Calculated properties

In<sub>5</sub>Ta<sub>18</sub>TlW<sub>12</sub> (Pmm2) | r2SCAN | ρ<sub>calc</sub>: 15.32 g/cm3 | energy relative to competing phases: 31 meV per atom | cohesive energy per atom: 7.07 eV/atom | total DOS at the Fermi energy: 0.77 per eV per atom
Ga<sub>2</sub>IrTa<sub>5</sub> (I4/mcm) | r2SCAN | ρ<sub>calc</sub>: 15.20 g/cm3 | energy relative to competing phases: 124 meV per atom | cohesive energy per atom: 6.90 eV/atom | total DOS at the Fermi energy: 0.76 per eV per atom